Simulation summary

* BaCoIrCu (space group Cm): HISS density of states within about 0.4 eV of the Fermi level 0.370 states/eV per atom, spin polarisation near the Fermi level -12.57 %, largest spin moment on one atom 2.293 μB
* PbSi$_{4}$C (space group Imm2), -2.4% uniaxial deformation along [010]: optB88-vdW density of states within about 0.2 eV of the Fermi level 0.275 states/eV per atom, energy relative to the unstrained cell 4.800 meV/atom, uniaxial stress, positive in tension -3.217 GPa
* Hf$_{3}$BN (space group R3m): r2SCAN+D3(BJ)-ATM density of states within about 0.2 eV of the Fermi level 0.562 states/eV per atom
* SrYAuS$_{3}$ (space group Cmcm): HSEsol computed smallest direct gap 2.487 eV